A C atom (bonded to H and 2 C, and to Ir of the surface; C-C 1.44 to 1.48 Å, C-surface Ir 2.16 Å) of intact adsorbed Ir(acac)3 on bare (111)-oriented iridium surface (θ = 0.63 nm⁻²) was studied in r²SCAN on r²SCAN+rVV10 geometries, where its C Bader charge (ground state) equals -0.08 e, its Bader charge of C with the core hole (hole charge included) equals -1.12 e and its increase in the adsorbate's Bader electron population with the core hole (an overestimate of the charge transfer) equals 0.87.

A C atom (in CHO2; bonded to H and 2 O) of reacted HCOOH (split into CHO2 (on Y) and H (on O)) on hydroxyl-terminated bixbyite Y₂O₃(111) with 3.1 bridging OH groups per square nanometer (θ = 0.52 nm⁻²) was studied in r²SCAN on r²SCAN+rVV10 geometries (remark: other products may be lower; less sure, as electrons probably drifted into a level that the hole pulls down), where its Bader charge of C with the core hole (hole charge included) equals 0.46 e and its increase in the adsorbate's Bader electron population with the core hole (an overestimate of the charge transfer) equals 0.40.

Within r²SCAN on r²SCAN+rVV10 geometries, a C atom (in C4H13HfO4; bonded to 3 H and O; C-O 1.44 Å) of reacted Hf(OMe)4 (turned into C4H13HfO4 (with H from the slab, on O)) on a-SiO₂ terminated by OSi(CH3)3 (2.1 nm⁻²) and OH (2.1 nm⁻²) (θ = 0.69 nm⁻²) (remark: one small patch, and a learned potential made the glass; the surface is metastable, as it has a lower form; other products may be lower) is found to have a C Bader charge (ground state) of 0.45 e, a Bader charge of C with the core hole (hole charge included) of -0.61 e and an increase in the adsorbate's Bader electron population with the core hole (an overestimate of the charge transfer) of 0.09.

A C atom (bonded to O and 2 C, and to O of the surface) of intact adsorbed hexafluoroacetylacetone (enol) on am-HfO₂ with a surface F concentration of 6.7 at./nm² (θ = 0.84 nm⁻²) was studied in r²SCAN on r²SCAN+rVV10 geometries (remark: one small patch, and a learned potential made the glass; the surface is metastable, as it has a lower form; a bond of the surface opens), where its C Bader charge (ground state) equals 1.15 e, its Bader charge of C with the core hole (hole charge included) equals 0.02 e and its increase in the adsorbate's Bader electron population with the core hole (an overestimate of the charge transfer) equals 0.61.

an additional C atom in a-W₄N (one periodic cell, energetically preferred site, d(W) = 2.05, 2.06, 2.15, 2.17, 2.31, 2.36 Å) was studied in r²SCAN (remark: a most stable site has a host atom moved to another place, and a lower one may have been missed; a learned potential made the glass), where its partial charge on carbon from Bader analysis equals -1.53 e, its approx. partial volume V_C equals 4.2 Å³ and its largest shift in a host atom's position (one nitrogen atom) equals 4.05 Å.

A C atom (in C4H12NSi; bonded to 2 H, N and C; one of 2 alike) of the adsorbed product of the step SiH2(NEt2)2 → SiH2(NEt2)* + NEt2* on bare Ge(100) slab with p(2×2) dimer buckling (θ = 0.78 nm⁻²) was studied in r²SCAN on r²SCAN+rVV10 geometries (remark: the product may have lower forms), where its C Bader charge (ground state) equals 0.39 e, its Bader charge of C with the core hole (hole charge included) equals -0.76 e and its increase in the adsorbate's Bader electron population with the core hole (an overestimate of the charge transfer) equals 0.24.

Within r²SCAN on r²SCAN+rVV10 geometries, a C atom (in CH3; bonded to 3 H, and to 3 Ta of the surface) of reacted AlMe3 (split into C2H5Al (on Ta), H (on Ta) and CH3 (on Ta)) on bare (110)-oriented tantalum surface (θ = 0.81 nm⁻²) (remark: other products may be lower) is found to have a C Bader charge (ground state) of -0.69 e, a Bader charge of C with the core hole (hole charge included) of -1.35 e and an increase in the adsorbate's Bader electron population with the core hole (an overestimate of the charge transfer) of 0.58.

A C atom (bonded to H and 2 C) of intact adsorbed CpH on clean NiSi(010) surface (indexed in Pnma with b as the shortest axis) (θ = 0.89 nm⁻²) was studied in r²SCAN on r²SCAN+rVV10 geometries (remark: the thin slab distorts; the surface is metastable, as it has a lower form), where its C Bader charge (ground state) equals -0.09 e, its Bader charge of C with the core hole (hole charge included) equals -1.21 e and its increase in the adsorbate's Bader electron population with the core hole (an overestimate of the charge transfer) equals 0.70.

A C atom (bonded to 3 C, and to Mo of the surface) of intact adsorbed Pt(MeCp)Me3 on bare (110)-oriented molybdenum surface (θ = 0.89 nm⁻²) was studied in r²SCAN on r²SCAN+rVV10 geometries (remark: partly dissociated, with a bond stretched by over 18%), where its C Bader charge (ground state) equals -0.22 e, its Bader charge of C with the core hole (hole charge included) equals -1.21 e and its increase in the adsorbate's Bader electron population with the core hole (an overestimate of the charge transfer) equals 0.87.

A C atom (in C5HF6O2; bonded to O and 2 C) of reacted hexafluoroacetylacetone (enol) (split into C5HF6O2 (on Ga and N) and H (on N)) on clean GaN(101̄0) slab (θ = 1.01 nm⁻²) was studied in r²SCAN on r²SCAN+rVV10 geometries (remark: other products may be lower), where its C Bader charge (ground state) equals 0.55 e, its Bader charge of C with the core hole (hole charge included) equals -0.50 e and its increase in the adsorbate's Bader electron population with the core hole (an overestimate of the charge transfer) equals 0.26.

A C atom (bonded to H and 2 C; one of 3 alike) of intact adsorbed pyridine on clean α-Al₂O₃(11̄02) (θ = 0.82 nm⁻²) was studied in r²SCAN on r²SCAN+rVV10 geometries, where its C Bader charge (ground state) equals -0.03 e, its Bader charge of C with the core hole (hole charge included) equals -1.25 e, its increase in the adsorbate's Bader electron population with the core hole (an overestimate of the charge transfer) equals 0.12 and its max–min spread in initial-state C 1s chemical shifts among like atoms equals 0.33 eV.

Within r²SCAN on r²SCAN+rVV10 geometries, a C atom (bonded to 3 H and Si; one of 3 alike) of intact adsorbed trimethyl(pyrrolidino)silane on bare (110)-oriented tungsten surface (θ = 0.88 nm⁻²) is found to have a C Bader charge (ground state) of -0.80 e, a Bader charge of C with the core hole (hole charge included) of -1.45 e, an increase in the adsorbate's Bader electron population with the core hole (an overestimate of the charge transfer) of 0.38 and a max–min spread in initial-state C 1s chemical shifts among like atoms of 0.11 eV.